DFT results

With DFT-r2SCAN, we obtain for RbTlSe₂O₈ (No. 148) a Se–O nearest-neighbor distance of 1.62 Å, a Tl–O nearest-neighbor distance of 2.25 Å and a Rb–O nearest-neighbor distance of 3.06 Å.
With r²SCAN+rVV10, we obtain for La2IrTe (R-3m) a La–Ir nearest-neighbor distance of 2.93 Å and a La–Te nearest-neighbor distance of 3.31 Å.
Calculations on UBaP₂S₈ (No. 135) with r²SCAN+rVV10 yield a P–S nearest-neighbor distance of 2.00 Å, a U–S nearest-neighbor distance of 2.75 Å and a Ba–S nearest-neighbor distance of 3.20 Å.
With DFT-r2SCAN, we obtain for Al₂GaSc₉ (No. 123) a Sc–Ga nearest-neighbor distance of 3.11 Å, a distance between nearest scandium atoms of 3.11 Å and a Sc–Al nearest-neighbor distance of 3.13 Å.
Calculations on In₃HfSc₅ (No. 193) with DFT-r2SCAN yield a Sc–In nearest-neighbor distance of 2.89 Å, a distance between nearest hafnium atoms of 3.12 Å and a distance between nearest scandium atoms of 3.12 Å.
Calculations on C₁₆H₁₄N₂O₃ (No. 2) with r²SCAN+rVV10 yield a H–N nearest-neighbor distance of 1.01 Å, a C–H nearest-neighbor distance of 1.08 Å, a C–O nearest-neighbor distance of 1.23 Å, a C–N nearest-neighbor distance of 1.29 Å and a distance between nearest carbon atoms of 1.38 Å.
With DFT-r2SCAN, we obtain for IrTi₃ (No. 225) a Ti–Ir nearest-neighbor distance of 2.73 Å and a distance between nearest titanium atoms of 2.73 Å.
Calculations on InBa₂Se₄ (No. 2) with r²SCAN+rVV10 yield a distance between nearest selenium atoms of 2.39 Å, an In–Se nearest-neighbor distance of 2.52 Å and a Ba–Se nearest-neighbor distance of 3.23 Å.
With DFT-r2SCAN, we obtain for CaNaFr₂F₆ (No. 225) a Ca–F nearest-neighbor distance of 2.24 Å, a Na–F nearest-neighbor distance of 2.30 Å and a Fr–F nearest-neighbor distance of 3.21 Å.
Calculations on Rh3InGe2 (P63/mmc) with DFT-r2SCAN yield a Rh–Ge nearest-neighbor distance of 2.46 Å and a Rh–In nearest-neighbor distance of 2.83 Å.
With r²SCAN+rVV10, we obtain for C₁₄H₁₁O₄Rb (No. 15) a H–C nearest-neighbor distance of 1.08 Å, a H–O nearest-neighbor distance of 1.21 Å, a C–O nearest-neighbor distance of 1.24 Å, a distance between nearest carbon atoms of 1.39 Å and a Rb–O nearest-neighbor distance of 2.79 Å.
Calculations on Bi₄Zr₅ (No. 87) with r²SCAN+rVV10 yield a Zr–Bi nearest-neighbor distance of 3.01 Å and a distance between nearest zirconium atoms of 3.21 Å.
Calculations on Sr2BiSb2 (Immm) with r²SCAN+rVV10 yield a distance between nearest antimony atoms of 3.08 Å, a Bi–Sb nearest-neighbor distance of 3.24 Å and a Sr–Sb nearest-neighbor distance of 3.45 Å.
With r²SCAN+rVV10, we obtain for AmCs₃O₂Cl₄ (No. 15) an Am–O nearest-neighbor distance of 1.81 Å, an Am–Cl nearest-neighbor distance of 2.75 Å and a Cs–O nearest-neighbor distance of 3.03 Å.
Calculations on Sn₂MgBa (No. 62) with DFT-r2SCAN yield a Mg–Sn nearest-neighbor distance of 2.85 Å and a Ba–Sn nearest-neighbor distance of 3.58 Å.
Calculations on Ti₂MnHg₂S₆ (No. 12) with r²SCAN+rVV10 yield a Mn–S nearest-neighbor distance of 2.35 Å, a Ti–S nearest-neighbor distance of 2.40 Å and a distance between nearest mercury atoms of 2.88 Å.
With r²SCAN+U, we obtain for MgV5O10 (P1) a V–O nearest-neighbor distance of 1.77 Å and a Mg–O nearest-neighbor distance of 1.96 Å.
Calculations on AlCo₃ (No. 123) with DFT-r2SCAN yield a Co–Al nearest-neighbor distance of 2.45 Å and a distance between nearest cobalt atoms of 2.45 Å.
With DFT-r2SCAN, we obtain for V₂PaKO₈ (No. 164) a V–O nearest-neighbor distance of 1.61 Å, a Pa–O nearest-neighbor distance of 2.16 Å and a K–O nearest-neighbor distance of 2.93 Å.
Calculations on MnCu₂Te₃ (No. 11) with r²SCAN+rVV10 yield a distance between nearest copper atoms of 2.58 Å, a Cu–Te nearest-neighbor distance of 2.58 Å and a Mn–Te nearest-neighbor distance of 2.70 Å.
Calculations on Nb4AlC2As (P-6m2) with DFT-r2SCAN yield a Nb–C nearest-neighbor distance of 2.19 Å, a Nb–As nearest-neighbor distance of 2.65 Å and a Nb–Al nearest-neighbor distance of 2.87 Å.
With DFT-r2SCAN, we obtain for YMn6Sn6 (P6/mmm) a Mn–Sn nearest-neighbor distance of 2.79 Å and an Y–Sn nearest-neighbor distance of 3.07 Å.
Calculations on Sc4Ir2Al (R-3m) with DFT-r2SCAN yield a Sc–Ir nearest-neighbor distance of 2.71 Å and a Sc–Al nearest-neighbor distance of 2.88 Å.
With DFT-r2SCAN, we obtain for ZrPdAuZn (F-43m) a Pd–Zn nearest-neighbor distance of 2.81 Å and a Zr–Au nearest-neighbor distance of 2.81 Å.
With DFT-r2SCAN, we obtain for InZn₂Zr₄ (No. 9) a Zr–Zn nearest-neighbor distance of 2.67 Å and a Zr–In nearest-neighbor distance of 2.97 Å.
With DFT-r2SCAN, we obtain for PdSn2 (Fm-3m) a Pd–Sn nearest-neighbor distance of 2.81 Å.
With DFT-r2SCAN, we obtain for Ir₄Rh₂RuFe (No. 123) a Fe–Ir nearest-neighbor distance of 2.68 Å, a Ru–Ir nearest-neighbor distance of 2.68 Å and a distance between nearest rhodium atoms of 2.69 Å.
Calculations on Zn₃Ag₄ (No. 139) with DFT-r2SCAN yield a distance between nearest zinc atoms of 2.66 Å and an Ag–Zn nearest-neighbor distance of 2.75 Å.
Calculations on NpInK₂Br₈ (No. 10) with r²SCAN+rVV10 yield an In–Br nearest-neighbor distance of 2.58 Å, a Np–Br nearest-neighbor distance of 2.83 Å and a K–Br nearest-neighbor distance of 3.13 Å.
With DFT-r2SCAN, we obtain for Cu₂Si (No. 15) a distance between nearest copper atoms of 2.48 Å and a Cu–Si nearest-neighbor distance of 2.48 Å.
Calculations on Mn₂B₃ (No. 63) with DFT-r2SCAN yield a distance between nearest boron atoms of 1.74 Å and a Mn–B nearest-neighbor distance of 2.16 Å.
With DFT-r2SCAN, we obtain for Bi₃PtPd₁₂ (No. 123) a Pd–Bi nearest-neighbor distance of 2.79 Å, a distance between nearest palladium atoms of 2.79 Å and a Pd–Pt nearest-neighbor distance of 2.79 Å.